r2SCAN+rVV10 predicts that the band of the Si-H stretch of SiH bonded to three Si (one mode per cell) at the reacting site after the step SiH3* → SiH* + H2(g) (at two bonded surface atoms (Ge-SiH3 and Ge-H)) on Si(110) slab with H atoms on the remaining surface sites (1.3 nm² cell) (remark: the product may have lower forms) has a harmonic wavenumber of 2161 cm-1, an anharmonic wavenumber (Morse estimate) of 2082 cm-1 and a harmonic wavenumber with D in place of H of 1554 cm-1.